crystal & space group & case & method & remark & result \\
\hline
tetragonal Zr$_2$LaNaO$_6$ & I-42m & - & GGA-PBE & - & E$_f$ -3.16 eV per atom \\
MgZn3O4 & P3m1 & Mn substituting for Zn (site 3 of 3), 1 in 12 & r²SCAN & - & unit-cell edge length a 3.259 angstrom; lattice constant c 10.39 angstrom; mean distance between the dopant and its 4 nearest neighbours 2.039 angstrom; volumetric strain based on volume per atom 0.713 % \\
tetragonal CuO (101) surface & P4$_2$/mmc & 5.1 Å film & DFT-LDA & - & surface energy per unit area 0.86 J m-2 \\
monoclinic GaInScN$_3$ & Cm & - & PET-MAD-S 1.6+D3(BJ) (machine-learned potential) & - & E$_f$ -0.81 eV per atom \\
trigonal Ti$_2$HfN$_3$ & P-3m1 & - & MACE-MPA-0 (machine-learned potential) & - & average volume per atom 10.3 Å³/atom \\
Ga$_2$Y & - & (11-20) thin film, about 13 Å thick, with Pb for the outermost Ga & WC & - & electronic density of states near the Fermi level (within about 0.2 eV) 0.479 states/eV per atom \\
tetragonal HfO$_2$ (100) surface & P4$_2$/nmc & 5.3 Å film & GGA-PBE & doubtful: it includes the strain energy of another functional's geometry & surface energy per unit area 1.77 J m-2 \\
YLuO3 & P3m1 & (11-20) surface, 3.6 Å film & r²SCAN & - & calculated minimum direct band gap 3.430 eV \\
orthorhombic ordered Sn$_{0.125}$Si$_{0.375}$Ge$_{0.5}$ & Amm2 & arsenic-for-germanium substitution (As$_{Ge}$) (next to 2 Si and 2 Sn), 1 in 16 & PET-OMat-S (machine-learned potential) & - & substitutional energy -0.06 eV \\
ZnS & - & (110) thin film, about 10 Å thick & HSEsol & - & calculated minimum direct band gap 3.575 eV \\
zinc-blende Si$_{0.5}$Ge$_{0.5}$ (110) surface & F-43m & 3.9 Å film, hydrogen-capped & HSE & - & electron affinity (EA) 2.53 eV \\
FeNi3B4 & Amm2 & - & GGA-PBE & - & electronic density of states near the Fermi level (within about 0.2 eV) 0.392 states/eV per atom; spin polarization near the Fermi level -14.48 %; maximum site-projected spin moment 0.862 Bohr magnetons \\